Computed values

When LaNi2Al3 [P6/mmm] is calculated with r2SCAN, the theoretical band gap is 0.00 eV.
We ran Meep, on r2SCAN on Hf3PN [Cmcm, #63] and found that its extinction ratio of the wire-grid polariser at a wavelength of 365 nm is 23.8 dB and its wire-grid polarizer transmittance at 365 nm is 65 %.